Calculated properties

[ωB97M-V without VV10//ωB97X-D3(BJ)] gaseous BF(NH2)2, name: diaminofluoroborane (remark: not checked against measurements): mean static electronic polarizability volume α′ = 5.02 Å³
[r2SCAN] amorphous In-Ga-Zn oxide (In:Ga:Zn = 3:1:1), In atom (bonded to 5 O; 3.67 Å from the defect) at an O vacancy (charge +2; the missing O was bonded to 2 In and 1 Zn; nearest metals In at 2.6 Å, In at 2.6 Å, Zn at 2.9 Å, Ga at 3.1 Å and In at 3.5 Å) (remark: not checked against measurements; a learned potential made the glass; includes a lasting rearrangement of the glass; without the cell's charged background, about 0.2 eV higher per unit of positive charge; with the core hole its sign may differ): initial-state chemical shift of the In 1s binding energy from its mean in the defect-free film = -0.13 eV, In 1s binding energy shift without final-state effects, relative to the same atom in the absence of the defect = -0.02 eV